First-principles data

crystal & symmetry & case & method & calculated energy gap [eV] \\
\hline
monoclinic AgGaP2S6 & C2 & - & LDA (VWN) & 0.90 \\
(110)-oriented orthorhombic intermetallic Co3Cu2Al8 surface & Cmmm & 13.1 Å film & r2SCAN meta-GGA & 0.00 \\
rhombohedral zirconium titanium vanadium nitride (Zr2TiVN4) & R3m & (11-20) face, 4.6 Å film & HSE03 & 0.00 \\
monoclinic intermetallic MnReFe4Al6 & C2/m & - & DFT (PBEsol) & 0.00 \\
(10-10)-oriented trigonal intermetallic Nb4W3Mo2 surface & P-3m1 & 15.6 Å film & HSE06 hybrid DFT & 0.00 \\
orthorhombic sodium indium oxide (Na5InO4) & Pmmn & (100) face, 11.0 Å film & PBEsol+D3(BJ) & 1.46 \\
YGaGe & P3m1 & (11-20) surface, 6.2 Å film & r2SCAN+D3(BJ)-ATM & 0.00 \\
Pb4SSe2Te & R3m & (11-20) surface, 4.3 Å film & r2SCAN meta-GGA & 1.82 \\
tetragonal tantalum vanadium silicide (TaVSi) & P4/nmm & - & HSE06 hybrid DFT & 0.00 \\
ZrTiPd6 & P63/mmc & - & r2SCAN+SOC & 0.00 \\
(010)-oriented orthorhombic intermetallic La2GaAl5 surface & Amm2 & 9.9 Å film & r2SCAN meta-GGA & 0.00 \\
(101)-oriented tetragonal intermetallic La5Zn4Al surface & P4/mmm & 10.9 Å film & HSE12 & 0.00 \\